Calculated properties

Formula	Space group	Case	Theory	Remark	Result
InGaZnO4	P2/m	Tc on Ga's site, Ga and Zn ordered in rows, charge +1, spin 3/2, about Cs symmetry, nucleus: O with 1 Tc at 1.89 Å and 2 Zn at 2.02 Å, 1.89 Å from the atom with the most spin	hybrid DFT (HSE06)	-	net p spin on the atom (in its PAW sphere) 0.077 electrons
Ni1 Si2	Fm-3m	fluorite structure, uniaxial tension along [100], all other stress components relaxed	DFT (r2SCAN)	-	distance between the Si-Si neighbours that the load stretches most (at 27.5% tensile strain) 3.432 Å; distance between the Si-Si neighbours that the load stretches most (at 30% tensile strain) 3.499 Å; distance between the Si-Si neighbours that the load stretches most (at 32.5% tensile strain) 3.567 Å; distance between the Si-Si neighbours that the load stretches most (at 35% tensile strain) 3.634 Å; distance between the Si-Si neighbours that the load stretches most (at 37.5% tensile strain) 3.701 Å
ordered AlSb0.5As0.5	P-4m2	strontium on the aluminum site, chemically ordered alloy	DD-RSH-CAM	-	distance from the Sr atom to its nearest neighbour, As (charge +1) 2.95 Å; displacement of the Sr atom from the lattice site (charge +1) 0.69 Å; distance from the Sr atom to its nearest neighbour, As (charge 0) 2.87 Å; displacement of the Sr atom from the lattice site (charge 0) 0.88 Å; distance from the Sr atom to its nearest neighbour, As (charge -1) 2.89 Å; displacement of the Sr atom from the lattice site (charge -1) 0.66 Å
N1 Ta1	P-62m	vacancy-mediated migration of beryllium, Ta-substitutional, in a pair with V_Ta, rich limits at Δμ_i = 0 or zero vacancy formation energy, whichever is reached first, without other compounds	optB86b-vdW on r2SCAN geometries	the same calculation in r2SCAN missed its lab check; may not be converged with the cell's size; diffusion in real samples may be far faster	activation energy of diffusion with equilibrium vacancies (Ta-rich) 6.86 eV; activation energy of diffusion with equilibrium vacancies (N-rich) 4.18 eV
a free-standing (0001) film of 7 cation layers cut from wurtzite (P63mc) ZnO	-	2×2 cell, with 2 × (OH⁻ added on the positive face and H⁺ added on the negative face) per 36 Å² cell	r2SCAN+rVV10	not checked against measurements	effective coordination number in cation layer 1 (counted from the polarization's positive face) 4.3; effective coordination number in cation layer 2 (counted from the polarization's positive face) 4.0; effective coordination number in cation layer 3 (counted from the polarization's positive face) 4.0; effective coordination number in cation layer 4 (counted from the polarization's positive face) 4.0; effective coordination number in cation layer 5 (counted from the polarization's positive face) 4.0; effective coordination number in cation layer 6 (counted from the polarization's positive face) 4.0
gaseous IrOF	-	name: fluorooxoiridium	G0W0@ωB97X-D3(BJ)//ωB97X-D3(BJ)	not checked against measurements	binding energy of occupied level 1 (counted from the highest, with levels of like energy grouped) 10.3 eV; binding energy of occupied level 2 (counted from the highest, with levels of like energy grouped) 11.3 eV; binding energy of occupied level 3 (counted from the highest, with levels of like energy grouped) 15.1 eV; binding energy of occupied level 4 (counted from the highest, with levels of like energy grouped) 15.2 eV; binding energy of occupied level 5 (counted from the highest, with levels of like energy grouped) 16.9 eV; binding energy of occupied level 6 (counted from the highest, with levels of like energy grouped) 18.7 eV
hydroxylated (-111) surface of monoclinic ZrO2 with 4.5 bridging OH groups per nm²	-	Si atom (bonded to O and 3 C) of intact adsorbed SiMe3(OMe), adsorption density 0.75 nm⁻²	r2SCAN ΔSCF on r2SCAN+rVV10 geometries	not checked against measurements; a bond of the surface opens	core-level Si 2p3/2 binding-energy shift (relative to Si bonded to O and 3 C in gaseous SiMe3(OMe)) -0.15 eV; initial-state part of the Si 2p3/2 shift (relative to Si bonded to O and 3 C in gaseous SiMe3(OMe)) 0.92 eV; final-state (screening) part of the Si 2p3/2 shift (relative to Si bonded to O and 3 C in gaseous SiMe3(OMe)) -1.07 eV
t-phase HfO2 (space group P42/nmc) with 6.25 cation% Al and 6.25 cation% Ta	-	coherent with the (001) plane of the polar phase at -2% biaxial strain, in its own most stable orientation, one SQS supercell (Hf28Al2Ta2O64)	HSE06 on r2SCAN+rVV10 geometries	the same calculation in r2SCAN+rVV10 missed its lab check; the tetragonal cell is distorted, and is tetragonal only on average	energy relative to the polar Pca21 film 5.4 meV per formula unit